Formula & Case & Theory & Remark & Transition-state destabilisation relative to the clean surface, both energies referenced to the gas (positive = less stable) [eV] \\
\hline
the reaction Rh(hfac)(CO)2* → Rh(CF3C(O)CC(CF3)O)(CO)2* + H* on Rh(211) precovered with 5.6 NH per nm² & 1.78 nm² cell, hfac: hexafluoroacetylacetonate & rev-vdW-DF2 & this method missed its lab check on clean surfaces' barriers; it binds differently on the clean surface & 1.22 \\
reaction MoCp(CO)2(NO)* → Mo(CO)2(NO)* + (Cp)* on Mo(110) precovered with 4.6 NH per nm² & in-plane cell area 1.75 nm² & rev-vdW-DF2 & this method missed its lab check on clean surfaces' barriers; the barrier may be far too high, as the path may not begin at the reactant's lowest pose; DFT didn't follow the whole path; the clean surface's value is doubtful & 0.61 \\